Compound, Space group, Method, VRH shear modulus G [GPa], VRH Young's modulus [GPa]
sodium sulfide, "P6_3/mmc, #194", PBE, 6.16, 17.20